Calculated properties

r2SCAN+rVV10 predicts that cubic molybdenum(110) on top of rhombohedral IGZO(11-20) has a shortest nearest-neighbour distance across the interface of 1.95 Å and a potential step due to the interface dipole of 0.674 eV.

r2SCAN+rVV10 with HSE06 band edges gives a cubic yttrium monoselenide (100)/monoclinic lutetium pyrosilicate (110) stack (remark: this method failed a lab check: a barrier's change between two metals on one substrate) an n-SBH of 0.922 eV and a p-SBH of 5.80 eV.

r2SCAN+rVV10 gives Pm-3m MgAg(100) on P63/mmc Ru(0001), fit 2 a work of separation per unit area of 2.90 J m⁻², a shortest nearest-neighbour distance across the interface of 2.67 Å and a work function of MgAg minus that of Ru of -1.70 eV.

r2SCAN+rVV10 predicts that trigonal selenium(10-10) on top of tetragonal barium titanate (110) has a work of separation per unit area of 0.325 J m⁻², a shortest nearest-neighbour distance across the interface of 2.57 Å and a potential step due to the interface dipole of -0.0343 eV.

r2SCAN+rVV10 predicts that hexagonal carbon(0001) on top of monoclinic niobium diantimonide (20-1) has a work of separation per unit area of 0.346 J m⁻², a shortest nearest-neighbour distance across the interface of 3.59 Å and a work function of C minus that of NbSb₂ of -0.651 eV.

r2SCAN+rVV10 with HSE06 band edges predicts that P-1 HfZrO4(001) [baddeleyite (001)] on R-3 MgTiO3(01-12) has a valence band offset of HfZrO₄ with respect to MgTiO₃ of -0.308 eV and a conduction band offset of HfZrO₄ with respect to MgTiO₃ of -0.206 eV.

r2SCAN+rVV10 predicts that alumina(100) (β-gallia structure) with a platinum(111) overlayer (remark: this method failed a lab check: a work of adhesion's change between two substrates) has an interface separation energy of 0.700 J m⁻², a work of adhesion (capped at twice the metal surface energy) of 0.704 J m⁻² and a wetting angle θ of 132 °. In experiments on Pt on Al2O3 (α), the work of adhesion is 2.16 J/m² ((0001) face, liquid metal, sessile drop).

an estimate of the branch point (r2SCAN+rVV10) predicts that BaTe₃ (P-42₁m) has an EBP − E_VBM of 0.52 eV.

r2SCAN+rVV10 gives Im-3m V(100) on Fm-3m NaBr(100) a shortest nearest-neighbour distance across the interface of 2.92 Å and a potential step due to the interface dipole of 1.69 eV.

r²SCAN gives Ni₃RuSi₂ (Pmc2₁) a modulus of rigidity (G) of 85 GPa and a Young's modulus E of 228 GPa.

r2SCAN+rVV10 with HSE06 band edges predicts that the trigonal calcium magnesium nitride (10-11)/orthorhombic barium magnesium fluoride (010) interface has a valence band offset of CaMg₂N₂ with respect to BaMgF₄ of 6.25 eV and a conduction band offset of CaMg₂N₂ with respect to BaMgF₄ of 0.0967 eV.

r2SCAN+rVV10 with HSE06 band edges gives a tetragonal MnIr(110)/hexagonal cadmium sulfide (10-10) stack (remark: this method failed a lab check: a barrier's change between two metals on one substrate) an n-SBH of 0.329 eV and a p-SBH of 1.86 eV.

r2SCAN+rVV10 with HSE06 band edges gives a cubic chromium(111)/trigonal CaZn₂P₂(0001) stack (remark: this method failed a lab check: a barrier's change between two metals on one substrate) an n-SBH of 0.493 eV and a p-SBH of 1.00 eV.

r2SCAN+rVV10 predicts that orthorhombic copper monotelluride (001) on top of cubic gallium antimonide (110) has a shortest nearest-neighbour distance across the interface of 3.63 Å and a potential step due to the interface dipole of 0.0182 eV.

r²SCAN gives the (0001) surface of Ca2Ga2Se2S3 (P-3m1) an ionisation energy of 5.89 eV.

r2SCAN+rVV10 predicts that hexagonal Ti₂GaC(0001) on top of cubic yttrium hexaboride (111) has a work of separation per unit area of 3.28 J m⁻², a shortest nearest-neighbour distance across the interface of 2.21 Å and a work function of Ti₂GaC minus that of YB₆ of 0.270 eV.

r2SCAN+rVV10 gives cubic sodium(111) on top of hexagonal V₂GaC(0001) a work of separation per unit area of 1.36 J m⁻², a shortest nearest-neighbour distance across the interface of 2.98 Å and a work function of Na minus that of V₂GaC of -2.22 eV.

r2SCAN+rVV10 predicts that cubic copper(100) on top of tetragonal dihafnium silicide (001) has a work of separation per unit area of 3.61 J m⁻², a shortest nearest-neighbour distance across the interface of 2.58 Å and a work function of Cu minus that of Hf₂Si of 0.255 eV.

r2SCAN+rVV10 with HSE06 band edges gives the rhombohedral strontium nitride bromide (0001)/cubic gallium arsenide (111)B interface, lattice match 2 a valence band offset of Sr₂NBr with respect to GaAs of -0.0183 eV and a conduction band offset of Sr₂NBr with respect to GaAs of 1.55 eV.

r2SCAN+rVV10 predicts that R-3 Ba2BiSbO6(11-20) on P63/mmc WSe2(0001) has a work of separation per unit area of 0.345 J m⁻², a shortest nearest-neighbour distance across the interface of 2.92 Å and a potential step due to the interface dipole of -0.0598 eV.

r2SCAN+rVV10 with HSE06 band edges predicts that the lanthanum oxybromide/tin disulfide vdW heterojunction (remark: this method failed a lab check: barrier for holes) has a valence band offset of SnS₂ with respect to LaOBr of 0.523 eV.

r2SCAN+rVV10 gives P6/mmm NbB2(0001) on Fm-3m TiC(100), fit 2 a work of separation per unit area of 4.32 J m⁻², a shortest nearest-neighbour distance across the interface of 2.21 Å and a work function of NbB₂ minus that of TiC of 0.0428 eV.

r2SCAN+rVV10 with HSE06 band edges gives a cubic copper(111)/trigonal zirconium disulfide (0001) stack (remark: this method failed a lab check: a barrier's change between two metals on one substrate) an n-SBH of 0.214 eV and a p-SBH of 1.46 eV.

r2SCAN+rVV10 with HSE06 band edges gives Fm-3m NiO(100) on I4/mcm KN3(001) a valence band offset of NiO with respect to KN₃ of 1.17 eV and a conduction band offset of NiO with respect to KN₃ of 0.276 eV.